First-principles data

OH adsorbed on Ir(111) precovered with hexafluoroacetylacetonate at 1.9 per nm², 1.61 nm² cell, hfac: hexafluoroacetylacetonate by rev-vdW-DF2 (remark: the layer rearranges into a higher form than its reference, and a lower one may exist) -> d(O_ads–Ir_surf), shortest 1.97 Å, O–H bond length in the adsorbate 0.98 Å